First-principles data

- GaGe2Bi [I-42d], (110) surface, 4.2 Å film: HSEsol work function 4.41 eV